With HSE06 on r2SCAN geometries, we obtain for Zn2SnO4 (P4122) with Sb on 6.25% of the Zn sites (1.5×10²¹ cm⁻³) (periodic array of neutral dopants, site beside 4 O, at the undoped r2SCAN lattice, site symmetry 2, no spin-orbit coupling) (remark: not checked against measurements) an energy shift upon doping of the lowest component of the split valence band maximum of -0.157 eV, a spectral weight in the lowest-energy level arising from valence band edge splitting of 26 %, a ΔE on doping of the 2nd-lowest split VBM level of -0.011 eV and a spectral weight carried by the second-lowest component of the split valence band maximum of 65 %.